amorphous MoO3 with 4.1 × 10¹⁴ OH/cm² (model of Mo native oxide), reaction RuO4 → RuO4 (which only trades O with the surface, and is left with no bond to it), supercell area of 1.46 nm² by HSE06-D3(BJ)//r²SCAN+rVV10 (remark: r2SCAN+rVV10 missed its lab check on barriers; from a constrained structure, not a true saddle; one patch of a glass that a learned potential made) -> activation barrier (from the adsorbed state) 1.40 eV, transition-state energy (relative to the separated reactants) 0.98 eV
zincblende GaAs, O substituting for As, neutral, off-center O, 1 unpaired electron, defect concentration 1×10²⁰ cm⁻³ by HSE06 (partly with r²SCAN force constants) + T-matrix and Boltzmann transport (remark: the same calculation in r2SCAN missed its lab check; leaves out scattering by the defect's spin or reorientation) -> lattice thermal conductivity at 200 K 29.7 W/(m K), lattice thermal conductivity at 400 K 17.8 W/(m K), lattice thermal conductivity at 600 K 12.9 W/(m K)
N on O's site in amorphous In2O3, at an O site originally bonded to In at 2.09 Å, In at 2.14 Å, In at 2.17 Å by HSE06 (remark: a learned potential made the glass; not checked against measurements, and a related check on crystals missed; the RPA puts such levels lower in energy; one site in one model) -> transition level below conduction band (+1/-1) -0.15 eV
gas-phase dissociation Ru(Me-amd)2(CO)2⁺ → Ru(Me-amd)2(CO)⁺ + CO, Me-amd: N,N'-dimethylacetamidinato by ωB97M-V//ωB97X-D3(BJ) (remark: not checked against measurements) -> dissociation energy at 0 K 1.35 eV
polar orthorhombic (Pca21) HfO2 with Y on 12.5% of the cation sites and Ta on 12.5% of the cation sites, stress-free, one quasi-random Hf24Y4Ta4O64 cell, lowest unconstrained path found for polarization reversal in 32 formula units by LDA (remark: not checked against measurements) -> switching barrier 40.4 meV per formula unit
a-InZnO (In:Zn = 1:3), O atom (bonded to 1 In and 3 Zn; 3.03 Å from the defect) at an O vacancy (charge 0; the missing O was bonded to 2 In and 2 Zn; nearest metals Zn at 1.6 Å, Zn at 1.8 Å, In at 1.9 Å, In at 2.8 Å and Zn at 2.9 Å) by r2SCAN (remark: not checked against measurements; a learned potential made the glass; with the core hole its sign may differ) -> initial-state O 1s binding-energy shift (relative to its element's mean in the defect-free film) -0.09 eV, initial-state O 1s binding-energy shift (relative to the same atom without the defect) 0.09 eV
the reaction CHCHCHCHC* → CHCHCHC* + CH* on Ru(0001) by optB88-vdW//rev-vdW-DF2 (remark: the same calculation in rev-vdW-DF2 missed its lab check) -> activation barrier from the adsorbed reactant 1.13 eV
α-cristobalite SiO2 cut along the (101) plane and hydroxylated to 4.9 Q³ Si–OH groups per nm², etch step (*O)3Si(CF3) + HCl(g) → (*O)2SiCl(CF3) + *OH (HCl breaking the Si-O back bond), in-plane cell area of 1.63 nm² by r²SCAN+rVV10 -> highest occupied level of the slab (before the step, relative to vacuum) -8.40 eV, lowest unoccupied level of the slab (before the step, relative to vacuum) -1.65 eV, change in the cell's outward dipole (at the transition state, from the surface before the step) -0.18 e Å
a-GaZnO (Ga:Zn = 1:5), Zn atom (neighbours O at 1.91, 1.96 and 1.99 Å; nearest metal Zn at 2.83 Å; 1.89 Å from the defect) at an O vacancy (charge +1; the missing O was bonded to 1 Ga and 2 Zn; nearest metals Ga at 1.7 Å, Zn at 1.9 Å, Zn at 2.3 Å, Zn at 3.3 Å and Zn at 3.6 Å) by HSE06 on r²SCAN geometries (remark: not checked against measurements; a learned potential made the glass; the structure isn't a minimum in HSE06; the isotropic part lacks core polarization; this form is never the stable one in HSE06) -> isotropic ⁶⁷Zn hyperfine coupling 60.9 MHz, principal ⁶⁷Zn hyperfine value (smallest in size) 54.3 MHz, principal ⁶⁷Zn hyperfine value (middle in size) 56.8 MHz, principal ⁶⁷Zn hyperfine value (largest in size) 71.8 MHz
gas-phase dissociation CF3CH2CF3⁻ (rearranged) → CF3CH2CF2⁻ + F, parent molecule: 1,1,1,3,3,3-hexafluoropropane by ωB97M-V//ωB97X-D3(BJ) (remark: not checked against measurements; the ion is at best metastable) -> dissociation energy at 0 K 3.44 eV
bare amorphous InGaZnO4 surface, etch step CCl4(g) → CCl3 (on 1 Ga and 1 O) + Cl (on 2 Zn) (CCl4 breaking its C-Cl bond), cell area 1.16 nm² by r²SCAN+rVV10 (remark: one patch of a glass that a learned potential made) -> zero-point correction to the adsorption energy before reaction 0.02 eV, zero-point correction to the reaction energy (from the separated reactants to the product) 0.04 eV
polar Pca2_1 Hf0.5Zr0.5O2(001) slab between the (110) faces of two molybdenum electrodes shorted together, abrupt single-domain model, ordered alloy of 8 cation layers, bcc Mo coherently strained to the film, cubic fluorite as the polarization reference, full Al substitution of the terminal cations and 1/2 O vacancies per terminal cation at the top interface, polarized upward by HSE06 band edges on the r²SCAN+rVV10 line-up (remark: this method missed its lab check) -> electron barrier (interface that the polarization points away from) 1.97 eV, electron barrier (interface that the polarization points toward) 1.37 eV, hole barrier (interface that the polarization points away from) 3.77 eV, hole barrier (interface that the polarization points toward) 4.38 eV
gaseous RuCl(CO)3⁺, singlet, cation of: tricarbonylchlororuthenium by ωB97X-D3(BJ) -> Ru-Cl distance 2.196 Å, shortest Ru-C distance (center to ligand) 1.869 Å, longest Ru-C distance (center to ligand) 1.972 Å, C-Ru-C angle 90 degrees, smallest C-Ru-Cl angle 103 degrees, largest C-Ru-Cl angle 161 degrees
hexagonal TaN in P-6m2, hexagonal, WC-type crystal, [0001] shear loading on (10-10), cell otherwise free to relax by PBEsol (remark: not checked against measurements) -> engineering shear strain at the peak stress 15 %
F⁻ production by DEA to gas-phase RhF(CO)2 with Rh(CO)2 as the neutral fragment by B2GP-PLYP-D3(BJ)//ωB97X-D3(BJ) (remark: not checked against measurements) -> thermochemical threshold energy at 0 K 0.98 eV
reaction SiH* → H* + Si* on Sc/Si-terminated ScSi(010) (axes c < a < b) by harmonic transition-state theory on r²SCAN+rVV10//rev-vdW-DF2 (remark: the same calculation in rev-vdW-DF2 missed its lab check on barriers; the program warned about an electronic state) -> log10 of the forward rate constant in s⁻¹ (200 °C) 8.8, log10 of the forward rate constant in s⁻¹ (300 °C) 9.5, log10 of the forward rate constant in s⁻¹ (400 °C) 10.1, log10 of the backward rate constant in s⁻¹ (300 °C, per site at unit coverages) 7.4
V_O defect in the interface region of a-ZrO2 on a-SiO2, 0.3 Å into the amorphous ZrO2 from interface 1, total charge 0, reaction: the O vacancy + H2 → 2 H on its cations by r2SCAN (remark: one path at one site in one model; the H2 is bound to the site; may include a change elsewhere in the stack; not checked against measurements) -> reverse barrier 1.28 eV
cubic InAs in F-43m, cubic, As-site P at the (111) ISF, 0 charge state, referenced to the corresponding site in the bulk by r²SCAN (VASP) (remark: not checked against measurements) -> site energy (0.4 Å from the fault's middle towards the anion face, in hexagonal stacking) 0.000 eV, site energy (3.1 Å from the fault's middle towards the cation face, in hexagonal stacking) 0.001 eV, site energy (4.0 Å from the fault's middle towards the anion face, in cubic stacking) -0.001 eV, site energy (11.1 Å from the fault's middle towards the anion face, in cubic stacking) 0.000 eV
isolated neutral K–V atom pair, lowest-lying state found, classical elastic scattering, repulsive part of the interaction, vs. relative kinetic energy by scalar-relativistic CCSD(T) (remark: not checked against measurements; less sure, as one determinant describes the pair poorly) -> momentum-transfer cross section (at 100 eV) 3.37 Å², momentum-transfer cross section (at 300 eV) 1.92 Å², momentum-transfer cross section (at 1000 eV) 0.958 Å², momentum-transfer cross section (at 3000 eV) 0.441 Å²
zincblende AlAs in F-43m, cubic, N substituting for As, neutral defects at 1e20 cm⁻³ by PBEsol (partly with r²SCAN force constants) + T-matrix and Boltzmann transport (remark: the same calculation in r2SCAN missed its lab check) -> lattice thermal conductivity at 200 K 56.0 W/(m K), lattice thermal conductivity at 400 K 30.1 W/(m K), lattice thermal conductivity at 600 K 20.5 W/(m K)
tin-doped P6₃mc ZnO with 1.39% substitution on the zinc sublattice (5.9×10²⁰ dopant atoms/cm³), periodically repeated neutral dopants, lattice constants fixed at the undoped r2SCAN values by r2SCAN (remark: not checked against measurements) -> mean linear lattice strain if the cell were freed 0.230 %, lattice strain along c if the cell were freed 0.341 %, lattice strain perpendicular to c if the cell were freed 0.175 %, linear lattice strain per dopant density 3.92 Å³, calculated change in the band gap from the dopants' lattice strain alone -0.012 eV
monoclinic HfO2 in P21/c, Re on Hf's site, in its lowest form at each charge by DD-r²SCAN (remark: the supercell may bias an open shell's anisotropy; not checked against measurements) -> slope of the formation energy with tensile biaxial strain in the (001) plane (charge +1, Fermi level at the valence band top) 104 meV/%, slope of the formation energy with tensile strain under uniaxial stress along [100] (charge +1, Fermi level at the valence band top) 62 meV/%
monoclinic ZrO2 in P21/c, interstitial O, charge -1, spin 1/2, about C1 symmetry, nucleus: O with 3 Zr at 2.05 to 2.16 Å, 2.52 Å from the atom with the most spin by PBEsol on HSE06 geometries (remark: this charge is never the stable one) -> isotropic ¹⁷O hyperfine coupling a -6.69 MHz, axial ¹⁷O hyperfine coupling b (A∥ = a + 2b) -7.33 MHz, net spin on the atom (in its Voronoi cell) 0.045 electrons
polar Pca2₁ phase of Hf0.5Zr0.5O2 with 6.25 cat.% Pb and compensating vacancies on 3.12% of O sites, stress-free, one Hf15Zr15Pb2O62 SQS, most favourable unconstrained ferroelectric reversal path identified in a cell of 32 f.u. by r²SCAN+rVV10 (remark: not checked against measurements) -> switching barrier 29.2 meV per formula unit